Calculated properties

compound  case  theory  remark  adsorption energy of the intact molecule, negative when bound [eV]
a-SiO2 with an OH site density of 4.1 sites/nm²  Mo(CO)6 adsorbed on a full inhibitor layer of HCOOH (bound by HCOOH + OH* → CHO2* + H2O; 4.1 per nm²), less one molecule per cell,, 1.45 nm² cell  HSE06-D3(BJ)//r²SCAN+rVV10  not checked against measurements; one patch of a glass that a learned potential made; the slab has a lower form  -0.79
amorphous Si3N4 with 4.3 NH2 and 4.3 NH per nm²  MoO2Cl2 adsorbed on a full inhibitor layer of pivalic acid (bound by tBuCOOH + NH2* → C5H9O2* + NH3; 3.4 per nm²), less one molecule per cell,, 1.16 nm² cell  r²SCAN+rVV10  not checked against measurements; one patch of a glass that a learned potential made; the slab has a lower form  -1.04
bare Ru(0001)  dichlorodimethylsilane adsorbed, 1.01 nm² cell  RPBE//r²SCAN+rVV10  not checked against measurements  0.53
clean W(110)  imidazole adsorbed, 1.13 nm² cell  r²SCAN+rVV10  -  -2.85
clean Cu(111)  bis(cyclopentadienyl)dihydridomolybdenum adsorbed, 0.88 nm² cell  r²SCAN+rVV10  -  -1.43